Calculated properties

germanium at the coincidence-lattice interface between the (110) face of Mo and the (001) face of TiN, interfacial solute density of one atom per 0.84 nm², 12:10 surface cells in coincidence at 26.2°, TiN side strained by -1.9% and -4.1% by PBEsol (remark: not checked against measurements; an idealized interface, with no sites tried inside the TiN) => min E_seg vs. substitutional solute in bulk Mo (E_seg < 0: segregation favored) -1.13 eV
Ir impurity at the Sigma 3 (111) symmetric tilt boundary about [1-10] in bcc Mo, Mo substitutional site, 1.9 Å off the boundary plane, 1 solute/0.69 nm² by r2SCAN (remark: this method missed its lab check) => impurity segregation energy with respect to the substitutional position in bulk Mo (negative = attractive) -0.57 eV